Computed values

Calculations on S substituting for Si at the Σ11 (113)[1-10] symmetric tilt grain boundary in fluorite CoSi2 (2.13 solute atoms per nm²) with r²SCAN yield a shortest S-Co contact of 2.16 Å, a shortest S-Si contact of 2.18 Å and an additional expansion perpendicular to the boundary plane vs. the clean boundary of -0.02 Å.